Q: What does rev-vdW-DF2 give for the elementary step CNH* + * → CN* + H* on Mo(110)?
A: The N–H distance in the transition state, breaking bond is 1.34 Å, the imaginary frequency of the transition state (magnitude, rigid slab) is 1209 cm-1, the transition-state net Bader charge of the adsorbate is -1.17 e and the E_ZPE(TS) − E_ZPE(IS) is -0.18 eV.

Task: estimate the rev-vdW-DF2 result for the splitting of surface-bound MoO2(NH)Cl into surface-bound MoO2NCl and one hydrogen adatom on the (001) face of beta-Mo2N terminated by molybdenum and nitrogen.
Answer: N–H distance in the transition state, breaking bond 1.45 Å, imaginary frequency of the transition state (magnitude, rigid slab) 1376 cm-1, transition-state net Bader charge of the adsorbate -1.96 e and E_ZPE(TS) − E_ZPE(IS) -0.18 eV

Q: What does rev-vdW-DF2 give for Ti(NH)Cl2(a) → TiNCl2(a) + H(a) on TiN(100)-N/Ti?
A: The N–H distance in the transition state, breaking bond is 1.36 Å, the imaginary frequency of the transition state (magnitude, rigid slab) is 1421 cm-1, the transition-state net Bader charge of the adsorbate is -0.46 e and the E_ZPE(TS) − E_ZPE(IS) is -0.10 eV.

Task: estimate the rev-vdW-DF2 result for the reaction NH2* → NH* + H* on Ru(10-11).
Answer: N–H distance in the transition state, breaking bond 1.40 Å, imaginary frequency of the transition state (magnitude, rigid slab) 1094 cm-1, transition-state net Bader charge of the adsorbate -0.50 e and E_ZPE(TS) − E_ZPE(IS) -0.19 eV